First-principles data

Ag5CoF8 (R-3m) by PBE+U => total magnetic moment per atom 0.29 μ_B/atom
Ba3FeV2O9 (P63/mmc) by PBE+U => maximum atom-resolved spin moment 3.740 Bohr magnetons
GdAgPb (P63/mmc) by PET-OMat-S (machine-learned potential) => VRH shear modulus G 29.17 GPa, modulus of elasticity (Hill average) 74.64 GPa, elastic stiffness coefficient c11 113.9 GPa, elastic stiffness coefficient c12 43.70 GPa, elastic stiffness coefficient c13 41.80 GPa, elastic stiffness coefficient c33 57.35 GPa
A15 V3Ga (Pm-3n), +2.25% uniaxial strain along [001] by PET-OMat-S (machine-learned potential) => strain energy -0.114 meV/atom, σ_uniaxial (tensile > 0) 0.133 GPa